First-principles data

1. PtNiTe2 in R3m, rhombohedral, V_Pt[0] defect, 28-atom host supercell: DFT (PBEsol) average DOS within approximately ±0.4 eV of the Fermi level 0.505 states/eV per atom
2. alpha-Ti(11-20) surface in P63/mmc, hexagonal, slab thickness = 10.3 Å: DFT (PBEsol) (remark: doubtful) average DOS within approximately ±0.2 eV of the Fermi level 1.153 states/eV per atom